DFT results

1. amorphous InGaZnO4, Zn atom (neighbours O at 2.00, 2.12, 2.14 and 2.15 Å; H at 1.72 Å; nearest metal In at 3.07 Å; 1.72 Å from the defect) at an O vacancy holding two H (charge +2; as one H on metal and a hydroxyl; the missing O was bonded to 2 Ga and 1 Zn; nearest metals Ga at 2.0 Å, Zn at 2.1 Å, Ga at 2.5 Å, Ga at 3.1 Å and In at 3.4 Å): LAK ΔSCF on r2SCAN geometries (remark: not checked against measurements; a learned potential made the glass; without the cell's charged background, about 0.2 eV higher per unit of positive charge) Zn 2p BE shift vs. mean Zn BE of the defect-free film 0.16 eV